Calculated properties

* Ge substituting for Cu at the (211) twin boundary in θ-CuAl2, substituting for Cu 0.5 Å from the boundary plane, one solute atom per 0.74 nm²: r2SCAN (remark: not checked against measurements) energy of the segregated solute minus that of the solute on a substitutional site in bulk CuAl2 -0.10 eV